{"formula": "ClV⁺ in 3C-SiC with side Sn and back Ge at (+0.83, +2, −2)% strain", "xc": "PBE spin-spin tensor", "zero-field splitting D [MHz]": 1498}
{"formula": "negative NV centre in a diamond crystal under (+2, +2, −2) percent strain", "xc": "VASP (PBE)", "zero-field splitting D [MHz]": 2579, "rhombic splitting E [MHz]": 0.115, "contact coupling a of ¹³C at C1 [MHz]": 86.9, "dipolar coupling b of ¹³C at C1 [MHz]": 26.3}